DFT results

Zn3NiZr4(110) slab (P4/mmm, #123), 9.2 Å film | r2SCAN | E_surf 1.73 J/m2
Zr2Ni4ZnAl (P-3m1), (11-20) surface, 10.1 Å film | LDA | density of states within about 0.2 eV of the Fermi energy 0.718 states/eV per atom
Pd4Ca2PAs3 (P-4m2, #115), neutral B interstitial, 40-atom cell | HSE06 | density of states within about 0.4 eV of the Fermi energy 0.301 states/eV per atom
monoclinic WO3 (P2_1/c, #14), Re-for-W substitution (site 1 of 2), 1 in 8 | AM05 (remark: doubtful) | theoretical largest gap near EF 0.272 eV [experiment: WO3 (P21/c): band gap 2.6 eV (n-type)]